According to r2SCAN+rVV10, the 237Np Mössbauer spectrum of Rb₃Tl₂NpSe₆ (C2/m) has a Np isomer shift relative to NpAl₂ of -3 mm/s.

According to r2SCAN+rVV10, the 237Np Mössbauer spectrum of RbTl₃Np₂Se₆ (C2/m) has a Np isomer shift relative to NpAl₂ of 1 mm/s.

At the r2SCAN+rVV10 level, the 237Np Mössbauer spectrum of NpS2I2 (C2/m) shows a Np isomer shift relative to NpAl₂ of 7 mm/s.

At the r2SCAN meta-GGA level, the 237Np Mössbauer spectrum of MgScNpO₆ (P3̄1c) shows a Np isomer shift relative to NpAl₂ of -83 mm/s, a Np Mössbauer quadrupole coupling constant e²qQ of 40.55 mm/s, a Vzz at the Np nucleus of 20.7 ×10²¹ V/m² and a Np-site field-gradient asymmetry parameter of 0.00.

At the r2SCAN+rVV10 level, the 237Np Mössbauer spectrum of Y₂In₃NpTe₆ (C2/m) shows a Np isomer shift relative to NpAl₂ of 24 mm/s.

According to r2SCAN+rVV10, the 237Np Mössbauer spectrum of Rb₂Sc₂NpSe₆ (C2/m) has a Np isomer shift relative to NpAl₂ of -2 mm/s.

According to r2SCAN+rVV10, the 237Np Mössbauer spectrum of Cs₂Ce₂NpS₆ (C2/m) has a Np isomer shift relative to NpAl₂ of -1 mm/s.

According to r2SCAN+rVV10, the 237Np Mössbauer spectrum of Ba₂AlNpTe₅ (Cmc2₁) has a Np isomer shift relative to NpAl₂ of 24 mm/s.

At the r2SCAN meta-GGA level, the 237Np Mössbauer spectrum of Ba2CeNpO6 (Fm-3m) shows a Np isomer shift relative to NpAl₂ of -14 mm/s and a Np Mössbauer quadrupole coupling constant e²qQ of 0.00 mm/s.

According to r2SCAN meta-GGA, the 237Np Mössbauer spectrum of CaGaNpCl₆ (P3̄1c) has a Np isomer shift relative to NpAl₂ of 30 mm/s.

At the r2SCAN+rVV10 level, the 237Np Mössbauer spectrum of Rb₄Np₃SbTe₈ (R3̄m) shows a Np isomer shift relative to NpAl₂ of 24 mm/s.

At the r2SCAN meta-GGA level, the 237Np Mössbauer spectrum of KSr₂NpCl₈ (P2/m) shows a Np isomer shift relative to NpAl₂ of 31 mm/s.

According to r2SCAN meta-GGA, the 237Np Mössbauer spectrum of CsNpVCl₆ (P312) has a Np isomer shift relative to NpAl₂ of 29 mm/s.

According to r2SCAN meta-GGA, the 237Np Mössbauer spectrum of NaAgNpCl₆ (P3̄1c) has a Np isomer shift relative to NpAl₂ of -4 mm/s.

According to r2SCAN meta-GGA, the 237Np Mössbauer spectrum of UNp2F11 (Ibam) has a Np isomer shift relative to NpAl₂ of 15 mm/s.

At the r2SCAN+rVV10 level, the 237Np Mössbauer spectrum of Cs₄UNp₃Se₈ (R3̄m) shows a Np isomer shift relative to NpAl₂ of 25 mm/s.